Calculated properties

r2SCAN meta-GGA gives the MnFe3Ni2(1 1 0) surface (space group No. 99) (4.0 Å thick layer) a magnetic moment per atom of 2.51 μ_B/atom.
PBEsol+SOC gives Ni3Cu (space group No. 166) a magnetic moment per atom of 0.37 μ_B/atom.
BEEF-vdW gives FeCo4NiPd2 (space group No. 8) a magnetic moment per atom of 1.38 μ_B/atom.
DFT-LDA predicts that a freestanding sheet of tolbachite (copper(II) chloride) (2-layer-thick film) has a magnetic moment per atom of 0.07 μ_B/atom.
DFT (PBEsol) predicts that a (010) film of ScTiGe4 (about 9 Å thick (on the ordered crystal's own axes), with Y for the outermost Sc) has a magnetic moment per atom of 0.02 μ_B/atom.
HSE06 hybrid DFT predicts that the Cr4AuGeC2(11-20) surface (space group No. 187) (5.8 Å thick layer) has a magnetic moment per atom of 1.27 μ_B/atom.
DFT (PBEsol) predicts that FeRuPd2Ni4B4 (space group No. 38) has a magnetic moment per atom of 0.12 μ_B/atom.
BLYP gives the MnFe2Ni3(1 1 0) surface (space group No. 38) (4.9 Å thick layer) a magnetic moment per atom of 1.84 μ_B/atom.
DFT (PBEsol) predicts that the L21 Ni2MnIn(1 1 0) surface (8.4 Å thick layer) has a magnetic moment per atom of 1.08 μ_B/atom.
r2SCAN+SOC predicts that Ti2Ag3 (space group No. 129) has a magnetic moment per atom of 0.14 μ_B/atom.
r2SCAN+rVV10 gives Fe5Pd7 (space group No. 12) a magnetic moment per atom of 1.48 μ_B/atom.
r2SCAN meta-GGA gives PrNiO2 (space group No. 123) a magnetic moment per atom of 0.74 μ_B/atom.
DFT-LDA predicts that the USbS(1 0 0) surface (space group No. 129) (4.0 Å thick layer) has a magnetic moment per atom of 0.95 μ_B/atom.
HSE06 hybrid DFT gives Fe5CoPt4 (space group Pmmm) a magnetic moment per atom of 2.00 μ_B/atom.
DFT (PBEsol) predicts that the (110) surface of Ni8Sb (space group I4/mmm) (10.6 Å film) has a magnetic moment per atom of 0.25 μ_B/atom.
r2SCAN meta-GGA gives a sheet of MnCoNiSe3 (space group P21/m) (2 layers) (remark: doubtful) a magnetic moment per atom of 0.74 μ_B/atom.